Mo3O5 (P-3) by r²SCAN+U → net moment 0.00 μB per atom